[DFT-LDA] ZnSb2 (P21/c), (001) surface, 12.9 Å film: ionization potential = 5.01 eV